DFT results

## methyl-terminated amorphous SiO2 with residual OH (2.8 Si-CH3 and 1.4 OH per nm²), a model of SiOCH, reaction O-H* + B2H6 → O-BH2* + BH3* + H2 (with further changes of bonds), 1.45 nm² of surface per supercell
r²SCAN+rVV10 results
remark: this method missed its lab check on barriers; one patch of a glass that a learned potential made; other bonds change too; the slab may have a lower form
activation energy from the adsorbed state: 1.10 eV
apparent activation energy relative to the separated reactants: 0.70 eV

## Si(100)-(2×1):Br with one Br on each dimer atom, etch step Br2(g) → Br (held as an anion, near the surface but with no covalent bond to it) + Br (on its neighbour Si and the site's own Si), with the surface's Si-Si (the named bond) parted (the first reaction of Br2 near the Si-Si back bond of (*Si)2SiBr2; once the site has reacted with 1 Br2), periodic surface cell, 1.18 nm² in area
HSE06-D3(BJ)//r²SCAN+rVV10 results
remark: r2SCAN+rVV10 missed its lab check on barriers; another bond may react more easily; includes the strain of a crowded layer; one ligand starts as a bridge to another atom
activation barrier relative to the adsorbed state: 1.59 eV
ETS relative to the separated reactants: 1.24 eV
reverse activation barrier, Ea,rev: 0.36 eV
largest cumulative energy rise between any state and a later one on the reaction pathway: 1.59 eV

## otherwise H-covered Si(001)-2×1, with its top layer of Ge, reaction SiHCl* → Si* + HCl(g) (elimination from an adsorbed fragment; the group's Cl leaves with one of its own H atoms) bridging neighbouring atoms of two dimers in one row (Ge and Ge), 2.36 nm² cell
r²SCAN+rVV10 results
remark: not checked against measurements
forward reaction barrier, Ea,fwd: 2.82 eV
Eb,rev referenced to the adsorbed products: 0.95 eV

## amorphous Si3N4, surface groups: 4.3 NH2/nm² + 4.3 NH/nm², reaction nPrCOOH → C4H7O2* + H* (by O-H scission, opening one of the surface's Si-N bonds; nPrCOOH = butanoic acid), 1.16 nm² of surface per supercell
HSE06-D3(BJ)//r²SCAN+rVV10 results
remark: r2SCAN+rVV10 missed its lab check on barriers; its edge-sharing tetrahedra may be unusually reactive; one patch of a glass that a learned potential made; the slab has a lower form
activation energy from the adsorbed state: 0.50 eV
apparent activation energy relative to the separated reactants: -0.69 eV